[PBE+U] CuAgAl₂Se₄ (I4̄) (remark: doubtful: it includes the strain energy of another functional's geometry): energy of mixing from CuAlSe2 and AgAlSe2 in the I-42d structure = 6.773 meV/atom